Relaxed structures from a DFT study of Sb on Ta's site at the 1/2⟨111⟩ screw dislocation in Ta (Im-3m)

They can include metastable forms and reference structures, such as a clean host or a free molecule. Learned potentials proposed many of the starting structures, and made any amorphous part.

The defect in the dipole's cell (SbTa404), relaxed in PBEsol with the first 222 atoms held:
405
Lattice="20.1175 -20.9409 1.3583 20.1175 20.9409 -1.3583 0 0 8.5265" pbc="T T T"
Ta 11.43 10.471 -0.601
Ta 15.443 8.143 -0.408
Ta 23.479 8.151 -0.363
Ta 23.48 12.792 -0.355
Ta 19.458 5.823 -0.274
Ta 19.456 10.471 -0.34
Ta 19.476 1.164 -0.065
Ta 6.075 5.815 -0.018
Ta 15.485 -1.178 0.117
Ta 10.098 3.543 0.249
Ta 4.705 -1.177 0.336
Ta 10.095 8.146 0.263
Ta 11.452 -3.509 0.509
Ta 14.115 5.815 0.529
Ta 14.104 10.471 0.475
Ta 26.17 12.791 0.496
Ta 11.443 -8.153 0.598
Ta 18.118 8.146 0.607
Ta 22.138 10.472 0.596
Ta 8.746 1.156 0.714
Ta 4.737 3.485 0.741
Ta 22.137 5.828 0.661
Ta 22.138 15.115 0.682
Ta 18.129 3.491 0.756
Ta 7.401 -5.836 0.891
Ta 14.124 1.143 0.868
Ta 18.154 -1.172 1.024
Ta 22.176 -3.49 1.143
Ta 8.749 5.826 1.104
Ta 18.168 -5.827 1.238
Ta 3.366 -3.504 1.169
Ta 7.351 -1.213 1.179
Ta 22.187 -12.796 1.279
Ta 22.187 -8.145 1.292
Ta 14.141 -3.52 1.258
Ta 26.201 -10.47 1.424
Ta 14.135 -8.151 1.41
Ta 12.771 8.145 1.365
Ta 12.771 3.489 1.484
Ta 16.779 10.472 1.513
Ta 24.824 10.471 1.48
Ta 10.095 -5.832 1.634
Ta 10.096 -1.192 1.639
Ta 16.785 5.818 1.579
Ta 20.797 8.15 1.568
Ta 20.796 12.794 1.581
Ta 24.825 15.109 1.56
Ta 20.803 3.499 1.711
Ta 16.803 1.158 1.829
Ta 7.421 3.49 1.853
Ta 6.049 -3.521 2.023
Ta 20.829 -1.164 1.964
Ta 16.823 -3.507 2.117
Ta 12.84 -1.213 2.105
Ta 20.849 -10.471 2.239
Ta 20.847 -5.822 2.173
Ta 11.442 5.825 2.249
Ta 11.43 10.471 2.241
Ta 24.862 -12.799 2.291
Ta 16.826 -8.151 2.261
Ta 24.862 -8.143 2.306
Ta 12.789 -5.837 2.379
Ta 6.066 1.143 2.444
Ta 15.443 8.143 2.435
Ta 28.875 -10.47 2.5
Ta 23.479 8.151 2.48
Ta 19.456 10.471 2.502
Ta 23.48 12.792 2.488
Ta 11.444 1.152 2.59
Ta 15.453 3.483 2.594
Ta 19.458 5.823 2.568
Ta 8.746 -8.153 2.663
Ta 8.739 -3.509 2.764
Ta 19.476 1.164 2.777
Ta 6.075 5.815 2.825
Ta 19.502 -3.498 3.03
Ta 15.485 -1.178 2.959
Ta 23.519 -15.124 3.134
Ta 10.098 3.543 3.091
Ta 10.095 8.146 3.105
Ta 23.526 -10.471 3.228
Ta 19.508 -8.149 3.173
Ta 15.482 -5.833 3.197
Ta 23.52 -5.817 3.162
Ta 4.705 -1.177 3.178
Ta 14.104 10.471 3.317
Ta 26.17 12.791 3.339
Ta 27.534 -12.796 3.361
Ta 11.443 -8.153 3.44
Ta 11.452 -3.509 3.352
Ta 14.115 5.815 3.371
Ta 18.118 8.146 3.449
Ta 22.138 10.472 3.438
Ta 22.137 5.828 3.503
Ta 22.138 15.115 3.524
Ta 8.746 1.156 3.556
Ta 4.737 3.485 3.583
Ta 18.129 3.491 3.598
Ta 7.401 -5.836 3.733
Ta 14.124 1.143 3.71
Ta 18.154 -1.172 3.866
Ta 8.749 5.826 3.946
Ta 3.366 -3.504 4.011
Ta 22.176 -3.49 3.985
Ta 7.351 -1.213 4.021
Ta 22.187 -12.796 4.121
Ta 22.187 -8.145 4.134
Ta 18.168 -5.827 4.08
Ta 14.141 -3.52 4.1
Ta 12.771 8.145 4.207
Ta 26.201 -10.47 4.266
Ta 14.135 -8.151 4.252
Ta 12.771 3.489 4.326
Ta 24.824 10.471 4.322
Ta 16.785 5.818 4.422
Ta 20.797 8.15 4.41
Ta 16.779 10.472 4.355
Ta 20.796 12.794 4.423
Ta 24.825 15.109 4.402
Ta 10.095 -5.832 4.476
Ta 10.096 -1.192 4.481
Ta 20.803 3.499 4.553
Ta 16.803 1.158 4.671
Ta 7.421 3.49 4.695
Ta 20.829 -1.164 4.806
Ta 6.049 -3.521 4.865
Ta 12.84 -1.213 4.947
Ta 20.846 -5.822 5.015
Ta 16.823 -3.507 4.959
Ta 24.862 -12.799 5.134
Ta 20.849 -10.471 5.081
Ta 16.826 -8.151 5.103
Ta 24.862 -8.143 5.149
Ta 11.441 5.825 5.091
Ta 11.43 10.471 5.083
Ta 12.789 -5.837 5.221
Ta 28.875 -10.47 5.342
Ta 6.066 1.143 5.286
Ta 15.443 8.143 5.277
Ta 23.479 8.151 5.322
Ta 19.456 10.471 5.344
Ta 23.48 12.792 5.33
Ta 11.444 1.152 5.432
Ta 15.453 3.483 5.436
Ta 19.458 5.823 5.41
Ta 8.746 -8.153 5.505
Ta 8.739 -3.509 5.606
Ta 19.476 1.164 5.619
Ta 6.075 5.815 5.667
Ta 15.485 -1.178 5.801
Ta 19.502 -3.498 5.872
Ta 10.098 3.543 5.934
Ta 10.094 8.146 5.947
Ta 23.519 -15.124 5.976
Ta 19.508 -8.149 6.015
Ta 15.482 -5.833 6.039
Ta 23.52 -5.817 6.004
Ta 4.705 -1.177 6.02
Ta 23.526 -10.471 6.07
Ta 27.534 -12.796 6.204
Ta 11.452 -3.509 6.194
Ta 14.115 5.815 6.213
Ta 14.104 10.471 6.159
Ta 26.17 12.791 6.181
Ta 11.443 -8.153 6.282
Ta 22.137 5.828 6.345
Ta 18.118 8.146 6.291
Ta 22.138 10.472 6.28
Ta 8.746 1.156 6.398
Ta 4.736 3.485 6.425
Ta 18.129 3.491 6.441
Ta 22.138 15.115 6.365
Ta 7.401 -5.836 6.575
Ta 14.124 1.143 6.553
Ta 18.154 -1.172 6.708
Ta 22.176 -3.49 6.827
Ta 8.749 5.826 6.788
Ta 18.168 -5.827 6.922
Ta 3.366 -3.504 6.854
Ta 14.141 -3.52 6.942
Ta 7.351 -1.213 6.863
Ta 22.187 -12.796 6.963
Ta 22.187 -8.145 6.976
Ta 12.771 8.145 7.049
Ta 26.201 -10.47 7.108
Ta 14.135 -8.151 7.094
Ta 12.771 3.489 7.168
Ta 16.779 10.472 7.197
Ta 24.824 10.471 7.163
Ta 24.825 15.109 7.244
Ta 10.095 -5.832 7.318
Ta 10.096 -1.192 7.323
Ta 16.785 5.818 7.263
Ta 20.797 8.15 7.252
Ta 20.796 12.794 7.264
Ta 20.803 3.499 7.395
Ta 16.803 1.158 7.513
Ta 7.421 3.49 7.536
Ta 20.829 -1.164 7.649
Ta 6.049 -3.521 7.707
Ta 16.823 -3.507 7.802
Ta 12.839 -1.213 7.789
Ta 20.849 -10.471 7.924
Ta 16.826 -8.151 7.946
Ta 20.847 -5.822 7.858
Ta 11.442 5.825 7.933
Ta 24.862 -12.799 7.976
Ta 24.862 -8.143 7.991
Ta 12.789 -5.837 8.063
Ta 6.066 1.143 8.128
Ta 28.875 -10.47 8.185
Ta 8.746 -8.153 8.347
Ta 11.444 1.152 8.274
Ta 15.453 3.483 8.277
Ta 8.739 -3.509 8.448
Ta 19.502 -3.498 8.715
Ta 23.519 -15.124 8.819
Ta 23.52 -5.817 8.846
Ta 23.526 -10.471 8.913
Ta 19.508 -8.149 8.858
Ta 15.482 -5.833 8.882
Ta 27.534 -12.796 9.046
Ta 20.804 17.441 -1.098
Ta 27.518 10.47 -0.529
Ta 15.444 12.802 -0.397
Ta 19.458 15.122 -0.253
Ta 23.482 3.508 -0.216
Ta 34.341 3.614 -0.154
Ta 19.488 19.771 -0.013
Ta 30.227 5.808 0.288
Ta 27.534 -3.487 0.416
Ta 36.923 -1.146 0.396
Ta 30.199 1.202 0.382
Ta 27.534 -8.145 0.534
Ta 26.173 8.151 0.493
Ta 26.17 3.522 0.649
Ta 18.118 12.798 0.618
Sb 33.054 1.268 0.715
Ta 31.56 -5.821 0.785
Ta 18.12 17.458 0.786
Ta 22.151 1.173 0.875
Ta 26.183 -1.143 1.03
Ta 32.917 5.832 1.022
Ta 35.556 -3.458 1.136
Ta 31.563 -1.163 1.072
Ta 18.178 -15.106 1.217
Ta 18.169 -10.468 1.303
Ta 28.868 8.149 1.304
Ta 14.134 -12.778 1.406
Ta 26.191 -5.815 1.37
Ta 28.849 3.507 1.428
Ta 12.772 12.798 1.374
Ta 3.389 1.159 1.49
Ta 24.823 5.835 1.548
Ta 10.095 -10.472 1.632
Ta 30.212 -8.145 1.633
Ta 35.726 1.202 1.593
Ta 16.784 15.128 1.598
Ta 30.207 -3.54 1.654
Ta 20.803 17.44 1.745
Ta 24.818 1.179 1.788
Ta 20.837 -19.78 1.901
Ta 34.232 -5.806 1.905
Ta 16.856 -17.417 2.087
Ta 20.851 -15.117 2.147
Ta 24.85 -3.486 2.146
Ta 28.881 -1.154 2.144
Ta 31.539 3.502 2.065
Ta 31.56 8.149 2.086
Ta 34.228 -1.109 2.247
Ta 16.826 -12.784 2.259
Ta 2.038 -1.175 2.278
Ta 27.517 10.47 2.312
Ta 12.788 -10.47 2.433
Ta 27.518 5.837 2.37
Ta 15.444 12.8 2.444
Ta 28.867 -5.822 2.486
Ta 38.325 1.17 2.477
Ta 27.444 1.208 2.633
Ta 23.479 3.51 2.625
Ta 19.457 15.121 2.589
Ta 34.277 3.531 2.723
Ta 19.475 19.769 2.831
Ta 32.896 -3.48 2.853
Ta 23.5 -1.16 2.912
Ta 19.514 -17.436 2.993
Ta 30.203 5.839 3.14
Ta 15.484 -15.103 3.18
Ta 19.512 -12.79 3.162
Ta 36.902 -1.15 3.231
Ta 15.479 -10.466 3.264
Ta 27.532 -3.489 3.254
Ta 30.097 1.188 3.259
Ta 26.17 8.153 3.335
Ta 27.536 -8.145 3.376
Ta 26.158 3.524 3.493
Ta 18.119 12.796 3.46
Ta 31.559 -5.824 3.626
Ta 32.901 1.216 3.559
Ta 18.121 17.456 3.628
Ta 22.151 1.173 3.717
Ta 22.181 -17.449 3.944
Ta 31.529 -1.187 3.914
Ta 26.17 -1.148 3.873
Ta 32.904 5.82 3.861
Ta 35.565 -3.488 3.978
Ta 18.171 -15.11 4.059
Ta 18.167 -10.472 4.145
Ta 14.133 -12.789 4.247
Ta 26.189 -5.82 4.211
Ta 28.863 8.154 4.15
Ta 12.771 12.792 4.215
Ta 3.389 1.159 4.332
Ta 28.839 3.526 4.272
Ta 35.585 1.18 4.401
Ta 24.819 5.836 4.391
Ta 16.787 15.125 4.441
Ta 10.093 -10.471 4.473
Ta 30.213 -8.149 4.475
Ta 30.204 -3.546 4.489
Ta 24.814 1.182 4.631
Ta 20.8 17.443 4.585
Ta 34.231 -5.816 4.748
Ta 20.837 -19.78 4.753
Ta 16.827 -17.437 4.933
Ta 31.546 3.489 4.883
Ta 31.559 8.145 4.931
Ta 20.847 -15.118 4.99
Ta 24.849 -3.485 4.989
Ta 28.841 -1.164 4.994
Ta 16.822 -12.789 5.096
Ta 2.036 -1.175 5.121
Ta 34.213 -1.15 5.076
Ta 27.515 5.839 5.214
Ta 27.516 10.472 5.155
Ta 12.787 -10.474 5.277
Ta 28.863 -5.831 5.325
Ta 38.277 1.168 5.303
Ta 15.443 12.799 5.287
Ta 19.459 15.12 5.433
Ta 27.459 1.21 5.477
Ta 23.479 3.51 5.469
Ta 34.25 3.506 5.563
Ta 32.892 -3.508 5.692
Ta 19.476 19.776 5.672
Ta 19.499 -17.442 5.838
Ta 23.497 -1.157 5.755
Ta 15.481 -15.102 6.023
Ta 19.509 -12.792 6.003
Ta 30.205 5.831 5.972
Ta 15.48 -10.468 6.105
Ta 27.524 -3.496 6.099
Ta 36.906 -1.151 6.082
Ta 30.16 1.182 6.066
Ta 27.534 -8.145 6.218
Ta 26.172 8.152 6.178
Ta 26.167 3.523 6.335
Ta 18.118 12.798 6.303
Ta 32.926 1.168 6.395
Ta 31.556 -5.832 6.467
Ta 18.126 17.455 6.473
Ta 22.152 1.174 6.56
Ta 31.498 -1.247 6.722
Ta 26.178 -1.145 6.717
Ta 32.901 5.815 6.714
Ta 22.177 -17.451 6.786
Ta 35.571 -3.493 6.81
Ta 18.166 -15.117 6.898
Ta 18.169 -10.468 6.987
Ta 28.865 8.151 6.994
Ta 14.128 -12.788 7.088
Ta 26.188 -5.816 7.054
Ta 28.866 3.516 7.111
Ta 12.772 12.796 7.059
Ta 3.385 1.159 7.173
Ta 35.619 1.189 7.242
Ta 24.825 5.834 7.232
Ta 10.093 -10.472 7.317
Ta 30.212 -8.149 7.319
Ta 30.192 -3.559 7.333
Ta 16.784 15.132 7.287
Ta 24.825 1.181 7.471
Ta 20.831 -19.781 7.593
Ta 34.231 -5.813 7.592
Ta 31.587 3.48 7.711
Ta 16.822 -17.432 7.768
Ta 20.847 -15.119 7.829
Ta 24.848 -3.485 7.832
Ta 28.867 -1.135 7.846
Ta 31.56 8.142 7.773
Ta 16.826 -12.783 7.935
Ta 34.219 -1.165 7.894
Ta 2.038 -1.176 7.963
Ta 12.786 -10.471 8.117
Ta 38.277 1.173 8.144
Ta 27.525 5.835 8.057
Ta 28.863 -5.827 8.17
Ta 27.466 1.211 8.313
Ta 32.88 -3.491 8.535
Ta 23.501 -1.157 8.596
Ta 19.508 -17.441 8.678
Ta 15.504 -15.062 8.848
Ta 19.513 -12.789 8.845
Ta 15.48 -10.466 8.948
Ta 22.18 -17.449 9.628

The defect in the dipole's cell (SbTa404), relaxed in PBEsol with the first 222 atoms held:
405
Lattice="20.1175 -20.9409 1.3583 20.1175 20.9409 -1.3583 0 0 8.5265" pbc="T T T"
Ta 20.804 17.443 -1.094
Ta 27.516 10.471 -0.531
Ta 23.479 8.151 -0.363
Ta 23.48 12.792 -0.355
Ta 19.458 5.823 -0.274
Ta 19.456 10.471 -0.34
Ta 19.476 1.164 -0.065
Ta 19.476 19.778 -0.01
Ta 15.485 -1.178 0.117
Ta 10.098 3.543 0.249
Ta 4.705 -1.177 0.336
Ta 30.211 5.833 0.265
Ta 11.452 -3.509 0.509
Ta 26.17 8.152 0.489
Ta 26.17 12.791 0.496
Ta 11.443 -8.153 0.598
Ta 18.118 8.146 0.607
Ta 22.138 10.472 0.596
Ta 8.746 1.156 0.714
Ta 4.737 3.485 0.741
Ta 22.137 5.828 0.661
Ta 22.138 15.115 0.682
Ta 18.129 3.491 0.756
Ta 7.401 -5.836 0.891
Ta 14.124 1.143 0.868
Ta 18.154 -1.172 1.024
Ta 32.905 5.837 1.008
Ta 18.167 -15.114 1.217
Ta 3.366 -3.504 1.169
Ta 7.351 -1.213 1.179
Ta 18.167 -10.471 1.303
Ta 14.141 -3.52 1.258
Ta 28.863 8.154 1.301
Ta 14.135 -12.79 1.402
Ta 14.135 -8.151 1.41
Ta 3.385 1.16 1.489
Ta 12.771 3.489 1.484
Ta 24.823 5.833 1.543
Ta 24.824 10.471 1.48
Ta 10.094 -10.47 1.628
Ta 10.095 -5.832 1.634
Ta 10.096 -1.192 1.639
Ta 16.785 5.818 1.579
Ta 20.797 8.15 1.568
Ta 20.796 12.794 1.581
Ta 24.825 15.109 1.56
Ta 20.803 3.499 1.711
Ta 20.804 17.443 1.748
Ta 16.803 1.158 1.829
Ta 20.829 -19.777 1.908
Ta 7.421 3.49 1.853
Ta 6.049 -3.521 2.023
Ta 16.822 -17.436 2.087
Ta 20.845 -15.119 2.147
Ta 16.823 -3.507 2.117
Ta 12.84 -1.213 2.105
Ta 31.56 8.154 2.078
Ta 16.825 -12.791 2.253
Ta 16.826 -8.151 2.261
Ta 2.035 -1.172 2.281
Ta 27.516 10.471 2.311
Ta 12.789 -10.47 2.43
Ta 12.789 -5.837 2.379
Ta 6.066 1.143 2.444
Ta 27.517 5.838 2.362
Ta 38.271 1.172 2.46
Ta 23.479 8.151 2.48
Ta 19.456 10.471 2.502
Ta 23.48 12.792 2.488
Ta 11.444 1.152 2.59
Ta 15.453 3.483 2.594
Ta 19.458 5.823 2.568
Ta 8.746 -8.153 2.663
Ta 8.739 -3.509 2.764
Ta 19.476 1.164 2.777
Ta 19.476 19.778 2.833
Ta 19.501 -17.442 2.993
Ta 15.485 -1.178 2.959
Ta 10.098 3.543 3.091
Ta 30.211 5.833 3.107
Ta 15.48 -15.108 3.181
Ta 19.509 -12.793 3.16
Ta 15.482 -5.833 3.197
Ta 4.705 -1.177 3.178
Ta 15.481 -10.47 3.261
Ta 26.17 8.152 3.331
Ta 26.17 12.791 3.339
Ta 11.443 -8.153 3.44
Ta 11.452 -3.509 3.352
Ta 18.118 8.146 3.449
Ta 22.138 10.472 3.438
Ta 22.137 5.828 3.503
Ta 22.138 15.115 3.524
Ta 8.746 1.156 3.556
Ta 4.737 3.485 3.583
Ta 18.129 3.491 3.598
Ta 7.401 -5.836 3.733
Ta 14.124 1.143 3.71
Ta 32.905 5.837 3.85
Ta 22.175 -17.45 3.944
Ta 18.154 -1.172 3.866
Ta 3.366 -3.504 4.011
Ta 7.351 -1.213 4.021
Ta 18.167 -15.114 4.059
Ta 18.167 -10.471 4.145
Ta 14.141 -3.52 4.1
Ta 28.863 8.154 4.143
Ta 14.135 -12.79 4.245
Ta 14.135 -8.151 4.252
Ta 3.385 1.16 4.331
Ta 12.771 3.489 4.326
Ta 24.824 10.471 4.322
Ta 16.785 5.818 4.422
Ta 24.823 5.833 4.386
Ta 20.797 8.15 4.41
Ta 20.796 12.794 4.423
Ta 24.825 15.109 4.402
Ta 10.094 -10.47 4.47
Ta 10.095 -5.832 4.476
Ta 10.096 -1.192 4.481
Ta 20.803 3.499 4.553
Ta 20.804 17.443 4.59
Ta 16.803 1.158 4.671
Ta 7.421 3.49 4.695
Ta 20.829 -19.777 4.751
Ta 16.822 -17.436 4.93
Ta 6.049 -3.521 4.865
Ta 12.84 -1.213 4.947
Ta 31.56 8.154 4.92
Ta 20.845 -15.119 4.989
Ta 16.823 -3.507 4.959
Ta 16.824 -12.791 5.095
Ta 16.826 -8.151 5.103
Ta 2.035 -1.172 5.123
Ta 12.789 -5.837 5.221
Ta 27.517 5.837 5.204
Ta 27.516 10.471 5.153
Ta 12.789 -10.47 5.272
Ta 6.066 1.143 5.286
Ta 38.271 1.172 5.302
Ta 23.479 8.151 5.322
Ta 19.456 10.471 5.344
Ta 23.48 12.792 5.33
Ta 11.444 1.152 5.432
Ta 15.453 3.483 5.436
Ta 19.458 5.823 5.41
Ta 8.746 -8.153 5.505
Ta 8.739 -3.509 5.606
Ta 19.476 1.164 5.619
Ta 19.476 19.778 5.675
Ta 19.501 -17.442 5.835
Ta 15.485 -1.178 5.801
Ta 10.098 3.543 5.934
Ta 30.211 5.833 5.949
Ta 15.48 -15.108 6.023
Ta 19.509 -12.793 6.002
Ta 15.482 -5.833 6.039
Ta 4.705 -1.177 6.02
Ta 15.481 -10.47 6.103
Ta 11.452 -3.509 6.194
Ta 26.17 8.152 6.173
Ta 26.17 12.791 6.181
Ta 11.443 -8.153 6.282
Ta 22.137 5.828 6.345
Ta 18.118 8.146 6.291
Ta 22.138 10.472 6.28
Ta 8.746 1.156 6.398
Ta 4.736 3.485 6.425
Ta 18.129 3.491 6.441
Ta 22.138 15.115 6.365
Ta 7.401 -5.836 6.575
Ta 14.124 1.143 6.553
Ta 18.154 -1.172 6.708
Ta 32.905 5.837 6.692
Ta 22.175 -17.45 6.786
Ta 18.167 -15.114 6.901
Ta 3.366 -3.504 6.854
Ta 14.141 -3.52 6.942
Ta 7.351 -1.213 6.863
Ta 18.167 -10.471 6.987
Ta 28.863 8.154 6.985
Ta 14.135 -12.79 7.087
Ta 14.135 -8.151 7.094
Ta 3.385 1.16 7.173
Ta 12.771 3.489 7.168
Ta 24.823 5.833 7.227
Ta 24.824 10.471 7.163
Ta 24.825 15.109 7.244
Ta 10.094 -10.47 7.313
Ta 10.095 -5.832 7.318
Ta 10.096 -1.192 7.323
Ta 16.785 5.818 7.263
Ta 20.797 8.15 7.252
Ta 20.796 12.794 7.264
Ta 20.803 3.499 7.395
Ta 16.803 1.158 7.513
Ta 7.421 3.49 7.536
Ta 20.829 -19.777 7.593
Ta 6.049 -3.521 7.707
Ta 16.822 -17.436 7.772
Ta 20.845 -15.119 7.831
Ta 16.823 -3.507 7.802
Ta 12.839 -1.213 7.789
Ta 31.56 8.154 7.762
Ta 16.824 -12.791 7.938
Ta 16.826 -8.151 7.946
Ta 2.035 -1.172 7.965
Ta 27.517 5.838 8.046
Ta 12.789 -10.47 8.114
Ta 12.789 -5.837 8.063
Ta 6.066 1.143 8.128
Ta 38.271 1.173 8.144
Ta 8.746 -8.153 8.347
Ta 11.444 1.152 8.274
Ta 15.453 3.483 8.277
Ta 8.739 -3.509 8.448
Ta 19.501 -17.442 8.678
Ta 19.508 -12.793 8.845
Ta 15.48 -15.108 8.865
Ta 15.481 -10.47 8.946
Ta 15.482 -5.833 8.882
Ta 22.175 -17.45 9.629
Ta 11.433 10.468 -0.598
Ta 15.447 8.141 -0.406
Ta 15.447 12.796 -0.387
Ta 23.48 3.511 -0.218
Ta 19.46 15.121 -0.247
Ta 34.258 3.522 -0.124
Ta 6.073 5.81 -0.016
Ta 30.21 1.203 0.269
Ta 10.096 8.14 0.267
Ta 27.534 -3.445 0.393
Ta 36.922 -1.16 0.41
Ta 14.115 5.815 0.529
Ta 14.109 10.468 0.48
Ta 27.501 -8.231 0.571
Ta 26.163 3.525 0.64
Ta 18.12 12.796 0.621
Ta 32.959 1.214 0.721
Ta 31.61 -5.828 0.846
Ta 18.131 17.452 0.798
Ta 22.151 1.174 0.873
Ta 26.17 -1.118 1.031
Ta 22.183 -3.494 1.133
Ta 8.749 5.823 1.106
Ta 18.171 -5.827 1.236
Ta 35.57 -3.484 1.159
Ta 31.568 -1.155 1.173
Ta 22.184 -12.797 1.277
Ta 22.192 -8.142 1.285
Ta 26.22 -5.815 1.345
Ta 26.18 -10.505 1.439
Ta 28.853 3.515 1.39
Ta 12.774 8.142 1.366
Ta 12.77 12.796 1.388
Ta 16.78 10.471 1.518
Ta 30.218 -8.169 1.65
Ta 35.603 1.177 1.563
Ta 16.786 15.124 1.609
Ta 30.226 -3.517 1.66
Ta 24.821 1.18 1.781
Ta 34.253 -5.817 1.936
Ta 20.831 -1.165 1.96
Ta 31.568 3.51 1.978
Ta 24.866 -3.491 2.124
Ta 28.855 -1.147 2.141
Ta 20.849 -10.469 2.238
Ta 20.849 -5.821 2.167
Ta 11.439 10.461 2.247
Ta 24.859 -12.802 2.295
Ta 24.87 -8.137 2.296
Ta 34.239 -1.146 2.297
Ta 11.443 5.822 2.25
Ta 15.446 8.142 2.436
Ta 28.874 -10.474 2.505
Ta 28.88 -5.823 2.531
Ta 15.439 12.799 2.457
Ta 27.469 1.217 2.639
Ta 23.48 3.509 2.623
Ta 19.461 15.121 2.594
Ta 34.257 3.52 2.718
Ta 6.074 5.813 2.826
Ta 32.885 -3.498 2.896
Ta 23.502 -1.163 2.905
Ta 19.502 -3.499 3.027
Ta 23.518 -15.127 3.135
Ta 30.208 1.196 3.109
Ta 10.092 8.145 3.108
Ta 23.523 -10.466 3.226
Ta 19.509 -8.148 3.17
Ta 23.517 -5.815 3.151
Ta 27.537 -3.483 3.227
Ta 36.921 -1.16 3.254
Ta 14.111 10.474 3.322
Ta 27.538 -12.797 3.366
Ta 27.539 -8.146 3.388
Ta 14.117 5.812 3.371
Ta 26.164 3.525 3.481
Ta 18.119 12.798 3.464
Ta 32.957 1.211 3.563
Ta 18.13 17.451 3.641
Ta 31.554 -5.825 3.676
Ta 22.149 1.173 3.714
Ta 26.176 -1.134 3.868
Ta 8.749 5.823 3.946
Ta 22.182 -3.489 3.976
Ta 35.562 -3.485 4.004
Ta 31.556 -1.156 4.009
Ta 22.185 -12.796 4.121
Ta 22.193 -8.144 4.128
Ta 18.167 -5.827 4.079
Ta 26.193 -5.806 4.178
Ta 28.854 3.514 4.231
Ta 12.775 8.141 4.208
Ta 12.767 12.801 4.237
Ta 26.194 -10.478 4.269
Ta 35.601 1.177 4.405
Ta 16.781 10.471 4.358
Ta 30.208 -8.148 4.485
Ta 30.196 -3.538 4.498
Ta 16.784 15.126 4.453
Ta 24.818 1.183 4.619
Ta 34.234 -5.814 4.767
Ta 20.828 -1.164 4.801
Ta 31.569 3.511 4.82
Ta 20.848 -5.82 5.011
Ta 24.848 -3.481 4.969
Ta 28.86 -1.137 4.984
Ta 24.86 -12.8 5.135
Ta 20.85 -10.469 5.078
Ta 24.867 -8.137 5.146
Ta 34.238 -1.148 5.138
Ta 11.442 5.821 5.092
Ta 11.452 10.437 5.076
Ta 28.877 -10.472 5.348
Ta 28.846 -5.821 5.325
Ta 15.447 8.14 5.279
Ta 15.442 12.8 5.299
Ta 19.458 15.121 5.437
Ta 27.465 1.22 5.48
Ta 23.482 3.508 5.466
Ta 34.259 3.524 5.56
Ta 32.872 -3.499 5.74
Ta 23.5 -1.154 5.746
Ta 6.074 5.812 5.668
Ta 19.501 -3.497 5.87
Ta 23.52 -15.123 5.978
Ta 19.508 -8.148 6.013
Ta 23.501 -5.814 5.982
Ta 27.507 -3.44 6.049
Ta 30.205 1.206 5.951
Ta 10.093 8.136 5.953
Ta 23.524 -10.47 6.068
Ta 36.92 -1.161 6.095
Ta 27.533 -12.801 6.206
Ta 27.53 -8.163 6.223
Ta 14.116 5.812 6.213
Ta 14.115 10.467 6.166
Ta 26.163 3.526 6.324
Ta 18.12 12.797 6.306
Ta 32.96 1.218 6.405
Ta 31.531 -5.831 6.508
Ta 18.131 17.451 6.482
Ta 22.148 1.174 6.557
Ta 26.178 -1.13 6.714
Ta 22.178 -3.487 6.821
Ta 35.564 -3.488 6.846
Ta 8.749 5.821 6.789
Ta 18.169 -5.827 6.921
Ta 31.571 -1.133 6.851
Ta 22.184 -12.796 6.962
Ta 22.188 -8.146 6.972
Ta 26.157 -5.801 7.005
Ta 26.199 -10.47 7.113
Ta 28.852 3.518 7.074
Ta 12.775 8.142 7.057
Ta 12.776 12.787 7.074
Ta 35.603 1.177 7.247
Ta 16.782 10.47 7.201
Ta 30.248 -8.233 7.305
Ta 30.213 -3.495 7.314
Ta 16.784 15.124 7.29
Ta 24.817 1.183 7.461
Ta 34.214 -5.817 7.609
Ta 20.828 -1.164 7.644
Ta 31.567 3.512 7.662
Ta 24.862 -3.476 7.811
Ta 28.863 -1.126 7.825
Ta 20.848 -10.47 7.921
Ta 20.853 -5.821 7.857
Ta 11.442 5.821 7.934
Ta 24.86 -12.801 7.973
Ta 24.863 -8.145 7.986
Ta 34.244 -1.147 7.98
Ta 28.875 -10.491 8.191
Sb 28.881 -5.891 8.2
Ta 27.466 1.222 8.323
Ta 32.881 -3.491 8.578
Ta 23.5 -1.16 8.588
Ta 19.503 -3.499 8.712
Ta 23.518 -15.126 8.82
Ta 23.544 -5.815 8.833
Ta 23.519 -10.471 8.909
Ta 19.51 -8.149 8.855
Ta 27.535 -12.806 9.047
